Simulation summary

When tetragonal Ga2PBi [P-4m2] is calculated with PBEsol, the volume is 25.4 Å³/atom. We ran r2SCAN on tetragonal TaNa3Se4 [I-42m] (remark: doubtful) and found that its orientationally averaged effective hole mass (harmonic average) is 3.622 m_e.